GGA-PBEsol gives the Sn(0001) surface (P63/mmc) (7.6 Å film with H-terminated surfaces) an ionization potential of 4.7 eV.
r²SCAN gives the (010) surface of BeZnTe2 (Cm) (10.3 Å film) an ionization potential of 5.5 eV.
r2SCAN+rVV10 gives a freestanding sheet of Nb2W2O11 (R-3m) (1 layer thick) an ionization potential of 9.3 eV.
EV93 predicts that the RbLi2BiCl6(11-20) surface (R-3) (thickness t = 13.1 Å) (remark: doubtful: the cells may differ in a second way, such as a distortion that only some of them made, so their differences needn't come from the stated change) has an ionization potential of 6.6 eV.
r2SCAN+rVV10 predicts that a freestanding sheet of VPt3S2Se6 has an ionization potential of 5.5 eV.
r2SCAN+rVV10 gives the ordered Hg0.5Zn0.5Te(110) surface (I-42d) (thickness t = 8.9 Å) an ionization potential of 5.3 eV.
r2SCAN+rVV10 predicts that a freestanding sheet of ordered GaTe0.5Se0.5 (C2/m) (2 ML) has an ionization potential of 5.4 eV.
HSE predicts that the HfV2O6(110) surface (C2/m) (thickness t = 9.7 Å) has an ionization potential of 6.6 eV.
GGA-PBEsol predicts that the (11-20) surface of MgSnO3 (R3c) (5.3 Å film) has an ionization potential of 6.5 eV.
mBEEF predicts that the ScSb(11-20) surface (P63/mmc) (thickness t = 6.1 Å) has an ionization potential of 4.4 eV.
HSE gives the Ca2AlGeAs(010) surface (P21/m) (thickness t = 4.2 Å) an ionization potential of 3.7 eV.
r²SCAN predicts that a sheet of plumboselite (Pb3SeO5) (Cmc21) (2 layers) has an ionization potential of 5.6 eV.